Simulation summary

Formula	Space group	Case	Method	Volume per atom [A^3/atom]
ordered Cd0.25Zn0.25Hg0.5S0.25Te0.75	Amm2	-0.8% biaxial strain in the (001) plane	r²SCAN	31